C19H14Cl2O3 [P2_1, No. 4]
functional: r²SCAN+rVV10 shifted to the HSE06 gap
n(0): 1.76
ion-clamped dielectric constant: 3.10
refractive index at 589 nm: 1.81
birefringence Δn at long wavelengths: 0.238
birefringence value (Δn) at λ = 589 nm: 0.270
Abbe number V_d: 24

intermetallic V2Mn3CoGa2 [R3m, No. 160]
functional: r²SCAN
average Bader volume of V: 11.6 Å^3
average Bader volume of Mn: 13.1 Å^3
average Bader volume of Co: 14.1 Å^3
average Bader volume of Ga: 15.3 Å^3

Na3HfF8 [Cmcm]
functional: r²SCAN
E above hull: 52 meV/atom
energy of cohesion: 4.59 eV per atom
density: 3.61 g/cm^3
spin-orbit-corrected formation energy per atom: -3.201 eV per atom

KVO2(SO4) [P2_12_12_1, No. 19]
functional: r²SCAN
calculated lowest direct bandgap: 2.04 eV

Hf2Al6Ge [C2/m]
functional: r²SCAN
plasma frequency ω_p: 4.60 eV
rms band velocity at the Fermi level: 5.70 ×10⁵ m/s
ρλ: 14.4 ×10⁻¹⁶ Ω m²
ω_p,min: 3.73 eV
maximum plasma energy ħω_p: 5.10 eV
ρ_0λ along the best axis: 11.8 ×10⁻¹⁶ Ω m²

LuZn3GaO6 [R3m]
functional: r²SCAN
m_e* (DOS): 0.30 m₀
effective density of states at the conduction band edge at 300 K: 4.2e+18 cm⁻³
energy distance from the lowest conduction band to the next: 1.46 eV
hole effective mass: 2.3 m₀
m_dh*: 4.0 m₀
300 K effective density of valence-band states N_V: 2e+20 cm⁻³

hafnium niobium carbide (Hf3NbC4) [Cmmm, No. 65]
functional: r²SCAN
average Bader volume of Hf: 10.9 Å^3
average Bader volume of Nb: 11.2 Å^3
average Bader volume of C: 13.3 Å^3

beryllium manganese protactinium oxide (BeMnPaO5) [C2/c, No. 15]
functional: r²SCAN+U shifted to the HSE06 gap
n(0): 2.14
ion-clamped dielectric constant: 4.60
refractive index at 589 nm: 2.21
birefringence Δn at long wavelengths: 0.138
birefringence value (Δn) at λ = 589 nm: 0.155
Abbe number V_d: 25